Calculated properties

1. Ir$_2$ZnGa [P4/mmm, #123], neutral Ga on the Zn site, 32-atom host supercell: r2SCAN mean outward shift of the defect site's first shell of neighbours -0.024 Å, largest shift of a host atom 0.029 Å
2. MgHg$_3$Zn$_2$S$_6$ [Cm, #8], neutral Hg on the Zn site (site 2 of 2), 36-atom host supercell: HSE06 mean outward shift of the defect site's first shell of neighbours 0.165 Å, largest shift of a host atom 0.170 Å
3. CaPt4Au8 [C2/m], neutral Au-on-Pt antisite, 26-atom cell: r2SCAN mean outward shift of the defect site's first shell of neighbours 0.032 Å, largest shift of a host atom 0.084 Å
4. RuRhPt2Al4 [P4mm], neutral Pt vacancy (next to 8 Al, 5 Pt and 1 Ru), 32-atom cell: r2SCAN mean outward shift of the defect site's first shell of neighbours -0.045 Å, largest shift of a host atom 0.097 Å
5. W2TiMoTe8 [P-6m2], neutral Ti-on-W antisite, 36-atom cell: r2SCAN+rVV10 mean outward shift of the defect site's first shell of neighbours 0.022 Å, largest shift of a host atom 0.036 Å
6. Al7P3As3Sb [Imm2], neutral P vacancy (site 2 of 3), 28-atom cell: r2SCAN mean outward shift of the defect site's first shell of neighbours -0.201 Å, largest shift of a host atom 0.292 Å
7. Hf$_5$Ta$_2$C$_7$ [P-1, #2], neutral vacant C site (next to 3 Hf and 3 Ta), 28-atom host supercell: r2SCAN mean outward shift of the defect site's first shell of neighbours 0.084 Å, largest shift of a host atom 0.104 Å
8. Zr3IrGa5 [P31m], neutral Ir-on-Zr antisite, 27-atom cell: r2SCAN mean outward shift of the defect site's first shell of neighbours -0.026 Å, largest shift of a host atom 0.231 Å
9. IrCoNi$_2$Al$_4$ [I4mm, #107], neutral vacant Ni site (14-fold site), 32-atom host supercell: r2SCAN mean outward shift of the defect site's first shell of neighbours -0.025 Å, largest shift of a host atom 0.062 Å
10. In2Se5 [I4/m], neutral Se vacancy (4-fold site), 28-atom cell: r2SCAN mean outward shift of the defect site's first shell of neighbours -0.032 Å, largest shift of a host atom 0.059 Å
11. Cs$_4$RbCuSb$_2$ [R-3m, #166], neutral vacant Sb site, 32-atom host supercell: r2SCAN mean outward shift of the defect site's first shell of neighbours -0.147 Å, largest shift of a host atom 0.894 Å
12. RuCo2PtAl4 [Cmmm], neutral Co vacancy, 32-atom cell: r2SCAN (remark: doubtful) mean outward shift of the defect site's first shell of neighbours -0.047 Å, largest shift of a host atom 0.052 Å
13. ordered CdS$_{0.4}$Te$_{0.6}$ [Imm2, #44], neutral vacant Te site (site 1 of 2), 30-atom host supercell: r2SCAN mean outward shift of the defect site's first shell of neighbours -0.400 Å, largest shift of a host atom 0.825 Å
14. BaPd$_2$PSb [I4/mmm, #139], neutral vacant Pd site (next to 4 Sb), 30-atom host supercell: r2SCAN mean outward shift of the defect site's first shell of neighbours 0.051 Å, largest shift of a host atom 0.085 Å
15. IrB$_3$ [P-6m2, #187], neutral vacant Ir site, 72-atom host supercell: r2SCAN mean outward shift of the defect site's first shell of neighbours -0.043 Å, largest shift of a host atom 0.086 Å
16. Sr$_2$IrN$_2$ [I4/mmm, #139], neutral vacant N site, 25-atom host supercell: r2SCAN mean outward shift of the defect site's first shell of neighbours -0.036 Å, largest shift of a host atom 0.108 Å
17. Pb$_7$Se$_5$Te$_2$ [C2/m, #12], neutral vacant Se site (site 3 of 3), 42-atom host supercell: r2SCAN mean outward shift of the defect site's first shell of neighbours -0.119 Å, largest shift of a host atom 0.297 Å
18. Ba$_2$SrTi$_3$O$_9$ [Cmm2, #35], neutral vacant O site (site 2 of 4), 30-atom host supercell: r2SCAN mean outward shift of the defect site's first shell of neighbours 0.149 Å, largest shift of a host atom 0.168 Å
19. PbCdSeTe [R3m, #160], neutral Te on the Pb site, 28-atom host supercell: PBEsol mean outward shift of the defect site's first shell of neighbours -0.138 Å, largest shift of a host atom 0.194 Å
20. ScAgZn2 [Fm-3m], neutral Ag vacancy, 32-atom cell: r2SCAN mean outward shift of the defect site's first shell of neighbours -0.100 Å, largest shift of a host atom 0.100 Å
21. Pb$_8$S$_4$SeTe$_3$ [P-1, #2], neutral Se on the Pb site (site 1 of 4), 32-atom host supercell: r2SCAN mean outward shift of the defect site's first shell of neighbours 0.044 Å, largest shift of a host atom 0.364 Å
22. Tl2PbHfSe4 [C2/c], neutral Tl-on-Pb antisite, 32-atom cell: r2SCAN mean outward shift of the defect site's first shell of neighbours 0.025 Å, largest shift of a host atom 0.049 Å
23. Y$_2$CN$_2$O$_2$ [P6$_3$/mmc, #194], neutral vacant C site, 42-atom host supercell: HSE06 mean outward shift of the defect site's first shell of neighbours -0.586 Å, largest shift of a host atom 0.586 Å
24. Sc$_2$CdSnO$_6$ [R3, #146], neutral vacant Cd site, 40-atom host supercell: r2SCAN mean outward shift of the defect site's first shell of neighbours 0.112 Å, largest shift of a host atom 0.210 Å